Simulation summary

V_O + N near the interface of a-SiO2 on a-InGaZnO4 (model 2) (0.5 Å into the amorphous InGaZnO4 from interface 2) was studied in TASK (remark: one site in one model; a metastable level in HSE06; the glass itself may hold the carrier; includes a wider rearrangement of the stack; the same calculation in HSE06 missed its lab check), where its transition level above valence band of amorphous InGaZnO4 (+4/+3) equals 0.02 eV. Within HISS, C on O's site near the interface of amorphous Al2O3 on amorphous InGaZnO4 (6.9 Å into the amorphous InGaZnO4 from interface 1) (remark: one site in one model; one charge is only metastable; includes a wider rearrangement of the stack; an unsure charge correction; the same calculation in HSE06 missed its lab check) is found to have a transition level above valence band of amorphous InGaZnO4 (+6/+5) of 5.50 eV.